Computed values

gold (space group Im3̄m)
functional: WC
remark: doubtful: it includes the strain energy of another functional's geometry
structural energy difference ΔE relative to the fcc phase: 24.11 meV atom⁻¹

dhcp palladium
functional: MACE-MPA-0 (machine-learned potential)
structural energy difference ΔE relative to the fcc phase: 9.51 meV atom⁻¹